Calculated properties

Calculations on the Cu_Mg defect in Mg₂YPt₉ in #123 (site fraction 1/4) with HSE (remark: doubtful: it includes the strain energy of another functional's geometry) yield a substitution energy of 2.3 eV.
With r²SCAN, we obtain for the Ba_K defect (site 2 of 3) in ordered K₁.₅Na₀.₅CuP in #6 (site fraction 1/12) a substitution energy of -0.1 eV.
With r²SCAN, we obtain for the W_Ta defect in Ta₂Fe₃Ni in #166 (site fraction 1/8) (remark: doubtful: it includes the strain energy of another functional's geometry) a substitution energy of 0.7 eV.
With GGA-PBEsol, we obtain for the Li_Au defect in Sr₂AuZn₅ in #11 (site fraction 1/4) a substitution energy of 1.4 eV.
With HSE, we obtain for the In_Hg defect (9-fold site) in Ca₅Hg₃ in #69 (site fraction 1/12) (remark: doubtful: it includes the strain energy of another functional's geometry) a substitution energy of 0.3 eV.
With rVV10, we obtain for the Sb_Se defect (site 4 of 5) in ordered HfS₀.₅Se₁.₂₅Te₀.₂₅ in #6 (site fraction 1/20) (remark: doubtful) a substitution energy of 2.5 eV.
Calculations on the Sc_Ba defect in BaTaSe₃ in #194 (site fraction 1/6) with PET-OMat-S (machine-learned potential) yield a substitution energy of 1.5 eV.
Calculations on the In_Ag defect in wurtzite-stannite Ag₂HgSnSe₄ (site fraction 1/8) with HSE (remark: doubtful: it includes the strain energy of another functional's geometry) yield a substitution energy of 0.4 eV.
With r2SCAN+SOC, we obtain for the Cs_Ba defect (site 1 of 3) in Ba₆Ga₂O in #14 (site fraction 1/24) (remark: doubtful: it includes the strain energy of another functional's geometry) a substitution energy of 0.9 eV.
With revTPSS, we obtain for the Al_Co defect (6-fold site) in Hf₄Co₇Si₆ in #229 (site fraction 1/14) (remark: doubtful: it includes the strain energy of another functional's geometry) a substitution energy of 2.2 eV.
Calculations on the Bi_Te defect in VPt₂Se₄Te₂ in #12 (site fraction 1/6) with r2SCAN+D3(BJ) yield a substitution energy of 0.3 eV.
Calculations on the Bi_Mo defect (site 2 of 2) in Zn₃Mo₂O₉ in #11 (site fraction 1/4) with LDA (remark: doubtful: it includes the strain energy of another functional's geometry) yield a substitution energy of 7.7 eV.
Calculations on the Bi_Sn defect in PtPd₉Sn₂ in #123 (site fraction 1/4) with HSE (remark: doubtful: it includes the strain energy of another functional's geometry) yield a substitution energy of 1.0 eV.
Calculations on the Hg_Al defect (next to 2 Al and 6 Cu) in Ca₂Cu₇Al₃ in #10 (site fraction 1/6) with r²SCAN yield a substitution energy of 0.6 eV.
With GGA-PBEsol, we obtain for Pb substituting for Ta in D022 TaAl3 in I4/mmm (1 in 9) a substitution energy of 4.2 eV.
Calculations on the Li_Mg defect (8-fold site) in Mg₄Au₅Cu in #123 (site fraction 1/16) with PET-OMAD-S (machine-learned potential) yield a substitution energy of 0.2 eV.